## neutral complex [Pb(C6H4O2)(H2O)2] in water, distorted seesaw, singlet, ligand bound by 2 phenolic O; ligand, in any protonation state: catecholate
ωB97M-V/SMD//B3LYP-D4 with no outer waters results
IAO net charge q(Pb): 1.24 e
intrinsic atomic orbital charge on the catecholate ligand: -1.42 e
average net charge per water ligand from IAO population analysis: 0.09 e
IAO charge on the most positive H: 0.421 e

## [PbF3]− in water, trig. pyramidal, 2S + 1 = 1
ωB97M-V/SMD//B3LYP-D4 with no outer waters results
IAO net charge q(Pb): 1.30 e
average intrinsic atomic orbital (IAO) charge per F ligand: -0.77 e